{"compound": "PbCd5Te3S3", "space_group": "P1", "method": "PET-OMAD-S (machine-learned potential)", "speed of sound (shear waves, polycrystal) [km s⁻¹]": 1.418, "Debye temperature from elastic wave velocities [K]": 152.9}
{"compound": "CoPt5Cu6", "space_group": "P-62m", "method": "r²SCAN", "remark": "doubtful", "speed of sound (shear waves, polycrystal) [km s⁻¹]": 2.152, "Debye temperature from elastic wave velocities [K]": 303.8}
{"compound": "Hf5Zr3S4", "space_group": "Cm", "method": "PET-OMat-S (machine-learned potential)", "speed of sound (shear waves, polycrystal) [km s⁻¹]": 2.652, "Debye temperature from elastic wave velocities [K]": 325.9}
{"compound": "TiNbSi", "space_group": "I4mm", "method": "GGA-PBEsol", "speed of sound (shear waves, polycrystal) [km s⁻¹]": 3.696, "Debye temperature from elastic wave velocities [K]": 492.2}
{"compound": "Ta2CoRu5", "space_group": "I4/mmm", "method": "SevenNet-0 (machine-learned potential)", "speed of sound (shear waves, polycrystal) [km s⁻¹]": 1.715, "Debye temperature from elastic wave velocities [K]": 237.9}
{"compound": "Hg3Zn3Se3STe2", "space_group": "Cm", "method": "GGA-PBEsol", "speed of sound (shear waves, polycrystal) [km s⁻¹]": 1.653, "Debye temperature from elastic wave velocities [K]": 184.9}
{"compound": "CaMg2Se3", "space_group": "Immm", "method": "GGA-PBEsol", "speed of sound (shear waves, polycrystal) [km s⁻¹]": 3.031, "Debye temperature from elastic wave velocities [K]": 357.2}
{"compound": "cesium calcium iodide", "space_group": "Cmcm", "method": "GGA-PBEsol", "speed of sound (shear waves, polycrystal) [km s⁻¹]": 1.305, "Debye temperature from elastic wave velocities [K]": 124.4}
{"compound": "MgCd3Se2Te2", "space_group": "Amm2", "method": "GGA-PBEsol", "speed of sound (shear waves, polycrystal) [km s⁻¹]": 1.638, "Debye temperature from elastic wave velocities [K]": 175.3}
{"compound": "Ti3MoWAl", "space_group": "I4/mmm", "method": "EAM (force field)", "remark": "doubtful: it relaxed to a cell whose proportions differ from the given one's by over 8%", "speed of sound (shear waves, polycrystal) [km s⁻¹]": 2.773, "Debye temperature from elastic wave velocities [K]": 360.3}
{"compound": "ScTi5Ru2Al4", "space_group": "I4mm", "method": "SevenNet-0 (machine-learned potential)", "speed of sound (shear waves, polycrystal) [km s⁻¹]": 2.089, "Debye temperature from elastic wave velocities [K]": 278.3}
{"compound": "GaAl3P3Sb", "space_group": "Amm2", "method": "GFN1-xTB (tight binding)", "speed of sound (shear waves, polycrystal) [km s⁻¹]": 3.088, "Debye temperature from elastic wave velocities [K]": 364.2}
{"compound": "CsCu2BiCl6", "space_group": "R-3", "method": "GGA-PBEsol", "remark": "doubtful: two programs disagree under PBEsol", "speed of sound (shear waves, polycrystal) [km s⁻¹]": 0.971, "Debye temperature from elastic wave velocities [K]": 102.7}
{"compound": "LaMn2Ga2", "space_group": "I4/mmm", "method": "GGA-PBEsol", "remark": "not the ground state", "speed of sound (shear waves, polycrystal) [km s⁻¹]": 2.111, "Debye temperature from elastic wave velocities [K]": 268.0}
{"compound": "Cd2Zn3SSe4", "space_group": "Cm", "method": "GGA-PBEsol", "speed of sound (shear waves, polycrystal) [km s⁻¹]": 2.074, "Debye temperature from elastic wave velocities [K]": 240.8}
{"compound": "Cs2P2S5O", "space_group": "Imm2", "method": "MACE-MPA-0+D3(BJ) (machine-learned potential)", "speed of sound (shear waves, polycrystal) [km s⁻¹]": 1.377, "Debye temperature from elastic wave velocities [K]": 148.5}